First-principles data

Task: estimate the DD-RSH-CAM result for a vanadium dopant on a cerium site in ceria (CeO$_{2}$) in Fm-3m.
Answer: distance from the V atom to its nearest neighbour, O (charge +2) 1.72 Å, displacement of the V atom from the lattice site (charge +2) 0.01 Å, distance from the V atom to its nearest neighbour, O (charge +1) 1.72 Å, displacement of the V atom from the lattice site (charge +1) 0.00 Å, distance from the V atom to its nearest neighbour, O (charge -1) 2.06 Å and displacement of the V atom from the lattice site (charge -1) 0.38 Å